Simulation summary

| crystal | space group | system | method | remark | result |
|---|---|---|---|---|---|
| Sn substituting for Si in free-standing monolayer MoSi2N4 | - | - | r²SCAN+rVV10 | an unsure charge correction; such values missed their lab check | transition level above valence band (-1/-2) 1.54 eV; transition level below conduction band (-1/-2) 0.37 eV; transition level relative to the vacuum level (-1/-2) -3.94 eV |
| wurtzite AlN | - | Ru on the Al site | HSE | less sure for a partly filled d or f shell; a charge may not be stable; the host's gap may be too narrow | transition level above valence band (-2/-3) 5.57 eV; transition level below conduction band (-2/-3) 0.03 eV |
| ordered Hf0.5Zr0.5O2 | P21 | Sb on the Zr site, ordered alloy | r²SCAN with HSE06 band edges | the host's gap may be too narrow; this method missed its lab check | transition level above valence band (+1/-1) 3.16 eV; transition level below conduction band (+1/-1) 2.55 eV |
| β-Si3N4 | P63/m | Ag on Si's site, net spin 2 μB at charge -1 and 1 μB at charge -2 | DD-r²SCAN | - | transition level above valence band (-1/-2) 2.39 eV; transition level below conduction band (-1/-2) 4.56 eV |
| rhombohedral GeTe | - | As on the Te site | HSE06 + a hydrogenic model with r²SCAN's band mass | spin-orbit coupling matters here, and is left out; this method missed its lab check | transition level above valence band (0/-1) 0.00 eV; transition level below conduction band (0/-1) 0.73 eV |
| HfSiO4 | I41/amd | P on O's site | HSE | the host's gap may be too narrow; not checked against measurements | transition level above valence band (+3/+1) 2.87 eV; transition level below conduction band (+3/+1) 4.35 eV; transition level above valence band (+1/0) 3.50 eV; transition level below conduction band (+1/0) 3.72 eV; transition level above valence band (0/-1) 4.05 eV; transition level below conduction band (0/-1) 3.16 eV |
| alpha-As2Te3 | C2/m | Si on As's site, on the 4i site with 6 Te neighbours at a mean 2.87 Å | r²SCAN+rVV10 with HSE06 band edges | spin-orbit coupling matters here, and is left out; a charge may not be stable; this method missed its lab check | transition level above valence band (+1/0) 0.41 eV; transition level below conduction band (+1/0) 0.35 eV; transition level above valence band (0/-1) 0.49 eV; transition level below conduction band (0/-1) 0.27 eV |
| zinc-blende ZnS | F-43m | interstitial H next to interstitial H, in its lowest form at each charge | HSE | the pair may not be bound; not checked against measurements | transition level above valence band (+2/0) 0.78 eV; pressure coefficient of the transition level's height above the valence band (+2/0) -72 meV/GPa; pressure coefficient of the transition level's depth below the conduction band (+2/0) 135 meV/GPa |
| sellaite (MgF2) | - | Ta on the Mg site | r²SCAN with HSE06 band edges | spin-orbit coupling matters here, and is left out; less sure for a partly filled d or f shell; an unsure finite-size correction; the host's gap may be too narrow | transition level above valence band (+3/+2) 2.94 eV; transition level below conduction band (+3/+2) 6.52 eV; transition level above valence band (+2/+1) 5.03 eV; transition level below conduction band (+2/+1) 4.44 eV |
| Ru_S point defect in suspended monolayer 2H-WS2 | - | - | rev-vdW-DF2 | such values missed their lab check | transition level above valence band (+1/0) 0.04 eV; transition level below conduction band (+1/0) 1.82 eV; transition level relative to the vacuum level (+1/0) -5.89 eV; transition level above valence band (0/-1) 1.55 eV; transition level below conduction band (0/-1) 0.32 eV; transition level relative to the vacuum level (0/-1) -4.38 eV |
| beta-Ga2O3 | - | B on the Ga site, 4i site, CN = 4 (O), mean d = 1.85 Å | DD-RSH-CAM | the host's gap may be too wide | transition level above valence band (+1/0) 2.25 eV; transition level below conduction band (+1/0) 3.50 eV |
| diamond cubic Si | Fd-3m | Zn substitutional next to Cu at an interstitial site, energetically preferred configuration in each charge state | r²SCAN | the spin is unsure; one charge would lose its carrier to a band | transition level above valence band (+1/0) -0.07 eV; pressure coefficient of the transition level's height above the valence band (+1/0) -4 meV/GPa; pressure coefficient of the transition level's depth below the conduction band (+1/0) -13 meV/GPa |
| ζ-Nb2O5 | - | Mo at an interstitial site | r²SCAN with HSE06 band edges | a lower state may be missing; less sure for a partly filled d or f shell; a charge may not be stable; the host's gap is unsure | transition level above valence band (+3/+2) 2.98 eV; transition level below conduction band (+3/+2) 1.08 eV; transition level above valence band (+2/+1) 3.07 eV; transition level below conduction band (+2/+1) 0.99 eV |
| C | Fd-3m | Mo substitutional, μ_tot(q = 0) = 2 μB, μ_tot(q = -1) = 1 μB | HSE | - | transition level above valence band (0/-1) 4.04 eV; transition level below conduction band (0/-1) 1.26 eV |
| m-HfO2 | - | Br on the O site, O site type: 3 × Hf at mean 2.08 Å, spin polarization 1 μB at q = +2 and 0 μB at q = +1 | r²SCAN | it has rearranged away from the named sites; one charge is never the lowest (negative U); this method missed its lab check | transition level above valence band (+2/+1) 0.02 eV; transition level below conduction band (+2/+1) 4.57 eV |
| trigonal Te | P3121 | Li at an interstitial site | DD-RSH-CAM + a hydrogenic model with r²SCAN's band mass | an unsure finite-size correction; a lower state may be missing; spin-orbit coupling matters here, and is left out; this method missed its lab check | transition level above valence band (+1/0) 0.44 eV; transition level below conduction band (+1/0) 0.00 eV |
| 4H-SiC | P63mc | Si interstitial, energetically preferred configuration in each charge state | HSE | one charge would lose its carrier to a band; not checked against measurements | transition level above valence band (0/-2) 3.16 eV; pressure coefficient of the transition level's height above the valence band (0/-2) 19 meV/GPa; pressure coefficient of the transition level's depth below the conduction band (0/-2) -17 meV/GPa |
| complex of Mo-site vanadium and a neighboring hydrogen adatom in freestanding single-layer 2H-MoS2 | - | - | dielectric-dependent range-separated hybrid r²SCAN | such values missed their lab check | transition level above valence band (+1/0) 0.14 eV; transition level below conduction band (+1/0) 2.61 eV; transition level relative to the vacuum level (+1/0) -6.52 eV; transition level above valence band (0/-1) 2.54 eV; transition level below conduction band (0/-1) 0.22 eV; transition level relative to the vacuum level (0/-1) -4.12 eV |
| wurtzite GaN | P63mc | interstitial Ag, net spin 1 μB at charge +2 and 0 μB at charge +1 | HSE | - | transition level above valence band (+2/+1) 0.25 eV; transition level below conduction band (+2/+1) 2.97 eV |
| wurtzite CdSe | P63mc | Al on Cd's site | DD-RSH-CAM + a hydrogenic model with r²SCAN's band mass | spin-orbit coupling matters here, and is left out; this method missed its lab check | transition level above valence band (+1/0) 2.09 eV; transition level below conduction band (+1/0) 0.02 eV |
| c-In2O3 | - | N on the O site next to H at an interstitial site, energetically preferred configuration in each charge state | r²SCAN | the pair may not be bound; not checked against measurements | transition level above valence band (+3/0) 0.29 eV; pressure coefficient of the transition level's height above the valence band (+3/0) -21 meV/GPa; pressure coefficient of the transition level's depth below the conduction band (+3/0) 54 meV/GPa |
| copper oxide Cu2O | Pn-3m | H at an interstitial site next to H at an interstitial site, energetically preferred configuration in each charge state | HSE | not checked against measurements | transition level above valence band (+1/0) 0.28 eV; pressure coefficient of the transition level's height above the valence band (+1/0) -5 meV/GPa; pressure coefficient of the transition level's depth below the conduction band (+1/0) 29 meV/GPa |
| CuAu-I Ga0.5Al0.5As | - | Mo on the Ga site, ordered alloy | r²SCAN with HSE06 band edges | less sure for a partly filled d or f shell | transition level above valence band (+1/0) 1.07 eV; transition level below conduction band (+1/0) 0.78 eV; transition level above valence band (0/-1) 1.64 eV; transition level below conduction band (0/-1) 0.21 eV |
| substitutional defect Be_Sn in an unsupported 1T-SnS2 sheet one monolayer thick | - | - | dielectric-dependent range-separated hybrid r²SCAN | one charge is never the lowest in HSE06 (negative U); such values missed their lab check | transition level above valence band (0/-1) 2.91 eV; transition level below conduction band (0/-1) 0.67 eV; transition level relative to the vacuum level (0/-1) -5.11 eV; transition level above valence band (-1/-2) 2.51 eV; transition level below conduction band (-1/-2) 1.08 eV; transition level relative to the vacuum level (-1/-2) -5.52 eV |